CCSD(T)//ωB97X-D3(BJ) gives gaseous SiHBr3 (name: tribromosilane) a vertical ionization energy of 10.83 eV and an ionization energy (adiabatic) of 10.41 eV.
r2SCAN on r2SCAN+rVV10 geometries predicts that the reaction P-O + HCl → P-Cl + H-O of one molecule with one P-O bond in phosphosilicate glass (PSG) with P:Si = 1:8 (Si$_{32}$P$_{4}$O$_{74}$ model) (at one 1.57 Å bond picked as typical, with the attacked P bonded to 4 O, and the leaving O to 1 P and 1 Si at an angle of 122° to the bond) (remark: not checked against measurements; the glass is a bond-switching model) has a pre-reaction complex (PRC) formation energy from the free gas molecule and the empty glass host of -0.20 eV.
transition-state theory on r2SCAN+rVV10 with RPBE's prefactor gives a single Ru atom adsorbed on Co(0001) at a biaxial strain of −3% (remark: not checked against measurements; only a scale, as the barrier is under 3 kT) an adatom hop rate per path along the easy diffusion direction at 25 °C of 5.4e+11 s⁻¹, an adatom hop rate per path along the easy diffusion direction at 100 °C of 7e+11 s⁻¹, an adatom hop rate per path along the easy diffusion direction at 250 °C of 9.4e+11 s⁻¹ and an adatom hop rate per path along the easy diffusion direction at 400 °C of 1.1e+12 s⁻¹.
r²SCAN gives an O atom (neighbours Zn at 1.95 Å (which has 4 O), Zn at 2.11 Å (4 O), In at 2.11 Å (6 O), In at 2.13 Å (5 O); 2.34 Å from the defect) at interstitial H (charge -1; as H on metal; nearest metals Zn at 1.6 Å, Zn at 1.7 Å, Zn at 2.9 Å, Zn at 3.1 Å and In at 3.3 Å) in amorphous InGaZnO4 of low density (5.53 g/cm³) (remark: not checked against measurements; a learned potential made the glass; usually not the lowest form at this charge; without the cell's charged background, about 0.2 eV higher per unit of positive charge; with the core hole its sign may differ) an initial-state O 1s binding energy relative to the average for oxygen in the defect-free film of -0.17 eV and an O 1s BE shift (initial state only, same atom, defective minus pristine) of -0.40 eV.
ωB97M(2) with measured sublimation enthalpies gives the reaction 2 MoO2Br2(g) + SiH(CH3)3(g) → Mo(s) + MoOBr2(g) + SiBr2(g) + 3 CO(g) + 5 H2(g) (remark: the same calculation in ωB97M-V missed its lab check) a reaction enthalpy at 298 K of 7.22 eV.
r2SCAN+rVV10//PBE0-D3(BJ) predicts that the gas-phase reaction SiH3OCH(CH3)2 → SiHOCH(CH3)2 + H2 (remark: not checked against measurements) has a molar enthalpy of reaction at 298 K of 190.0 kJ/mol.
r2SCAN+rVV10 gives a free-standing TiO$_{2}$(001) thin film (rutile, P42/mnm, 9 cation layers) (bare) (remark: not checked against measurements) a separation of cation layers 1 and 2 (layer 1 outermost, mean of the two faces) of 0.900 Å, a separation of cation layers 2 and 3 (layer 1 outermost, mean of the two faces) of 1.917 Å, a separation of cation layers 3 and 4 (layer 1 outermost, mean of the two faces) of 1.270 Å and a separation of cation layers 4 and 5 (layer 1 outermost, mean of the two faces) of 1.561 Å.
RPBE//rev-vdW-DF2 predicts that the NO* adlayer on ε-TaN(10$\bar{1}$1) (N termination) (1.12 nm² cell) (remark: not checked against measurements; the surface itself rearranges) has an average adsorption energy per adsorbate at a coverage of 5.4 nm⁻² (negative if bound) of -2.57 eV.
ωB97M-V//r2SCAN+rVV10 gives RuO$_{4}$ on fully dehydroxylated α-quartz SiO$_{2}$(0001), closed by siloxane bridges (coverage 0.70 per nm², intact) (remark: not checked against measurements) an adsorption energy E$_{ads}$ (negative = exothermic) of -0.34 eV.
RPBE predicts that Cu [Fm$\bar{3}$m] (in uniaxial strain normal to (110), lateral lattice held) (remark: past the first instability in r2SCAN) has a true axial stress σ$_{t}$ under 28.5% tensile strain of 16.9 GPa, a true axial stress σ$_{t}$ under 29.2% tensile strain of 16.9 GPa, a true axial stress σ$_{t}$ under 30% tensile strain of 17.0 GPa, a true axial stress σ$_{t}$ under 30.8% tensile strain of 17.0 GPa, a true axial stress σ$_{t}$ under 31.5% tensile strain of 17.0 GPa and a true axial stress σ$_{t}$ under 32.2% tensile strain of 17.1 GPa.
rev-vdW-DF2//r2SCAN+rVV10 gives the ligand transfer O* + NbF5 → O-NbF4* + F*, which hands F to a top Mo atom (originally bonded to 6 O) on bare α-MoO3(010) (1.29 nm² cell) (remark: not checked against measurements; the slab may be too thin) an E$_{ads}$ before reaction (negative = bound) of -0.49 eV, a ΔE$_{rxn}$ (separated reactants → product) of 0.19 eV and a reaction energy from the separated reactants to the product, at the best site found of 0.06 eV.
a collision-limit estimate on CCSD(T)//PBE0-D3(BJ) gives the gas-phase reaction MoF5(NHtBu) → MoF5 + NHtBu (remark: not checked against measurements) a log10(k∞,max/s⁻¹) at 200 °C of -4.5, a log10(k∞,max/s⁻¹) at 300 °C of -0.1 and a log10(k∞,max/s⁻¹) at 400 °C of 3.0.